First-principles data

the gas-phase dissociative electron attachment e⁻ + GaCl2(NiPr2) → GaCl2⁻ + NiPr2 by ωB97M-V//ωB97X-D3(BJ) (remark: not checked against measurements) => thermochemical threshold energy at 0 K 0.03 eV
pristine α-Al$_{2}$O$_{3}$(0001), Cl atom (bonded to In, and to Al of the surface; one of 3 alike) of intact adsorbed InCl3, coverage = 0.73/nm2 by r2SCAN on r2SCAN+rVV10 geometries => Bader charge of Cl (ground state) -0.69 e, Bader charge of Cl (with the core hole, counting its charge) 0.04 e, adsorbate's gain of Bader electrons with the core hole (which overstates the charge transfer) 0.21
0.25 ML O(hcp)/Ru(0001)-(2×2), C atom (bonded to 3 H and C) of intact adsorbed Si(nPr)(OMe)3, coverage = 0.57/nm2 by RPBE ΔSCF on r2SCAN+rVV10 geometries (remark: its lab check passed, but had no case like this) => core-level C 1s binding energy (from the Fermi level, calibrated to one measured line) 284.60 eV
amorphous In-Ga-Zn-O (In:Ga:Zn = 3:1:2), In atom (bonded to 6 O; 3.22 Å from the defect) at an O vacancy with one H 3.3 Å away (charge -1; as H on metal; the missing O was bonded to 3 In and 1 Zn; the metals nearest to the vacant site are In at 1.7 Å, In at 2.1 Å, In at 2.5 Å, In at 2.7 Å and Zn at 3.7 Å) by LAK on r2SCAN geometries (remark: such values missed their lab check, which had only other elements; a learned potential made the glass; it may ionize in a larger cell; metals trap two of the electrons, and in HSE06 such forms are almost never as stable as charge +1) => quadrupole coupling C_Q of ¹¹⁵In 173 MHz
TiO$_{2}$(110) (rutile, initially clean) + 5.2 HBr(ads) per nm², lateral cell area of 1.15 nm² by r2SCAN+rVV10 (remark: a rebuilt layer, which a real surface needn't reach; sensitive to the slab's thickness) => mean Bader charge after the modification (surface Ti bonded to 1 Br of the added atoms) 2.30 e, mean length of the intact back bonds to O after the modification (surface Ti bonded to 1 Br of the added atoms) 1.947 Å
Ru$_{2}$Si (Pnma, no. 62), free-standing wire, 0.61 nm across and running along [100],, 12 atoms per unit cell, composition Ru$_{8}$Si$_{4}$, T = 300 K, transport along the wire axis by PBEsol on rescaled r2SCAN geometries (remark: not checked against measurements; functionals differ widely on its moments; very sensitive to the Fermi level) => ballistic conductance 3.03 G₀, ballistic conductance per cross-sectional area 0.798 ×10¹⁵ S/m², ratio to the bulk's ballistic conductance per area 1.55, ratio to the bulk's conductivity (at the same constant relaxation time) 0.893, share of the ballistic conductance in the better-conducting spin channel 50 %
2H-AlN, substitutional Mo impurity at the Al site (Mo$_{\mathrm{Al}}$), charge 0, spin 1/2, about Cs symmetry, nucleus: Mo with 5 N at 1.98 to 2.63 Å, part of the defect and with the most spin by r2SCAN on HSE06 geometries (remark: not checked against measurements; the ground state is unsure) => quadrupole coupling eQVzz/h of ⁹⁵Mo -3.97 MHz
gas-phase dissociation S(OH)(OtBu) → S(OtBu) + OH by r2SCAN-D4//ωB97X-D3(BJ) (remark: not checked against measurements) => bond dissociation energy at 0 K 2.97 eV